Simulation summary

According to r2SCAN+rVV10, CuK₂NbSe₄ (Fddd) has a ρ of 4.02 g/cm^3, an energy above the lowest-energy combination of other phases of -5 meV/atom and an energy of cohesion of 4.03 eV/atom.
According to r²SCAN, LiPdSi (F4̄3m) has a total magnetic moment per atom of 0.00 μ_B/atom.
At the optB86b-vdW level, BrClGe (Pc) shows an average volume per atom of 28.1 Å3/atom.
At the GGA-PBEsol level, Al₂BaI₆Te (P1) (compare: mixture) shows a volume V from the PBE functional revised for solids (PBEsol) of 42.11 Å3/atom and an E_form at the PBEsol level of -0.936 eV/atom.
At the r²SCAN level, (NO2F)2(ClF) (Pm) shows an average volume per atom of 19.4 Å3/atom.
At the r²SCAN level, Sc2NiGa (Fm-3m) shows a total magnetic moment per atom of 0.00 μ_B/atom.
According to r²SCAN, Se₃Ti (Pmmn) has a formation energy per atom of -0.95 eV/atom.
According to r²SCAN, Ge₃NiY (Cmmm) has an rms Fermi velocity of 6.85 10⁵ m/s and an anisotropy ratio of the plasma frequency (max/min) of 1.90.